compound  system  functional  remark  core-level Hf 4f7/2 binding energy (from the vacuum level of the adsorbate-free surface, calibrated to one measured line) [eV]
amorphous HfO2 with 6.7 F per nm²  surface Hf atom (bonded to 3 O and 3 F, and to C of the adsorbate; 2.7 Å below the adsorbate-free surface's top heavy atom) beside intact adsorbed CO, coverage 0.84 per nm²  r2SCAN ΔSCF on r2SCAN+rVV10 geometries  its lab check passed, but had no case like this; one small patch, and a learned potential made the glass; the surface is metastable, as it has a lower form; its calibration, in a metal, may not carry over; less sure for a transition metal in a compound  22.68